{"compound": "double perovskite Ba₂InTaO₆", "method": "r²SCAN", "Wulff-averaged surface energy [J/m²]": 1.28, "flatness of the Wulff polyhedron": 1, "equilibrium crystal shape (ECS) elongation": 1, "equilibrium crystal shape (ECS) sphericity Ψ": 0.95, "nanoparticle formation energy (size 5 nm) [eV atom⁻¹]": -2.836}
{"compound": "TlSr₂Cr₂OsO₁₂", "space_group": "C2/c", "method": "r²SCAN", "Wulff-averaged surface energy [J/m²]": 0.24, "Wulff area ratio A_{hkl}/A_total for the dominant form [%]": 59, "flatness of the Wulff polyhedron": 2.8, "nanoparticle formation energy (size 5 nm) [eV atom⁻¹]": -1.978}
{"compound": "ScHfO₂", "space_group": "P3̄m1", "method": "r²SCAN", "Wulff-averaged surface energy [J/m²]": 0.75, "Wulff area ratio A_{hkl}/A_total for the dominant form [%]": 64, "flatness of the Wulff polyhedron": 3.36, "equilibrium crystal shape (ECS) elongation": 1, "equilibrium crystal shape (ECS) sphericity Ψ": 0.70, "nanoparticle formation energy (size 5 nm) [eV atom⁻¹]": -2.892}
{"compound": "CsRbBa3IrTa3O13", "space_group": "Cmcm", "method": "r2SCAN+rVV10", "Wulff-averaged surface energy [J/m²]": 0.51, "Wulff area ratio A_{hkl}/A_total for the dominant form [%]": 74, "flatness of the Wulff polyhedron": 5.35, "equilibrium crystal shape (ECS) elongation": 1, "nanoparticle formation energy (size 5 nm) [eV atom⁻¹]": -2.806}
{"compound": "Ti8O15", "space_group": "C2/m", "method": "r²SCAN", "Wulff-averaged surface energy [J/m²]": 0.58, "Wulff area ratio A_{hkl}/A_total for the dominant form [%]": 36, "flatness of the Wulff polyhedron": 1.96, "equilibrium crystal shape (ECS) elongation": 1.78, "equilibrium crystal shape (ECS) sphericity Ψ": 0.74, "nanoparticle formation energy (size 5 nm) [eV atom⁻¹]": -3.132}
{"compound": "KLaNi₄As₄", "space_group": "P4/mmm", "method": "r²SCAN", "Wulff-averaged surface energy [J/m²]": 0.59, "Wulff area ratio A_{hkl}/A_total for the dominant form [%]": 36, "flatness of the Wulff polyhedron": 2, "equilibrium crystal shape (ECS) elongation": 1, "equilibrium crystal shape (ECS) sphericity Ψ": 0.86, "nanoparticle formation energy (size 5 nm) [eV atom⁻¹]": -0.556}
{"compound": "IrSi₂", "space_group": "Fm3̄m", "method": "r²SCAN", "Wulff-averaged surface energy [J/m²]": 1.13, "flatness of the Wulff polyhedron": 1, "equilibrium crystal shape (ECS) elongation": 1, "nanoparticle formation energy (size 5 nm) [eV atom⁻¹]": -0.382}
{"compound": "wurtzite InP", "space_group": "P6₃mc", "method": "r2SCAN+rVV10", "Wulff-averaged surface energy [J/m²]": 0.83, "flatness of the Wulff polyhedron": 1, "measured": "InP (F-43m): surface energy 0.86 J/m² (single crystal, (110) face, indentation bend fracture)"}
{"compound": "Zr₂N₂Te", "space_group": "P3̄m1", "method": "r²SCAN", "Wulff-averaged surface energy [J/m²]": 0.76, "Wulff area ratio A_{hkl}/A_total for the dominant form [%]": 57, "flatness of the Wulff polyhedron": 1.17, "equilibrium crystal shape (ECS) elongation": 1, "equilibrium crystal shape (ECS) sphericity Ψ": 0.88, "nanoparticle formation energy (size 5 nm) [eV atom⁻¹]": -1.538}
{"compound": "Sc₃₃As₈S₃₂", "space_group": "C2/m", "method": "r2SCAN+rVV10", "Wulff-averaged surface energy [J/m²]": 0.60, "Wulff area ratio A_{hkl}/A_total for the dominant form [%]": 46, "flatness of the Wulff polyhedron": 2.43, "equilibrium crystal shape (ECS) elongation": 1.01, "equilibrium crystal shape (ECS) sphericity Ψ": 0.76, "nanoparticle formation energy (size 5 nm) [eV atom⁻¹]": -1.926}
{"compound": "Ti₅Si₃N", "space_group": "P6₃/mcm", "method": "r²SCAN", "Wulff-averaged surface energy [J/m²]": 2.22, "Wulff area ratio A_{hkl}/A_total for the dominant form [%]": 46, "flatness of the Wulff polyhedron": 1.11, "equilibrium crystal shape (ECS) elongation": 1, "equilibrium crystal shape (ECS) sphericity Ψ": 0.97, "nanoparticle formation energy (size 5 nm) [eV atom⁻¹]": -0.862}
{"compound": "Ta₁₄InGa₃SnC₁₀", "space_group": "P3m1", "method": "r²SCAN", "Wulff-averaged surface energy [J/m²]": 1.19, "Wulff area ratio A_{hkl}/A_total for the dominant form [%]": 62, "flatness of the Wulff polyhedron": 2.98, "equilibrium crystal shape (ECS) elongation": 1, "equilibrium crystal shape (ECS) sphericity Ψ": 0.72, "nanoparticle formation energy (size 5 nm) [eV atom⁻¹]": -0.434}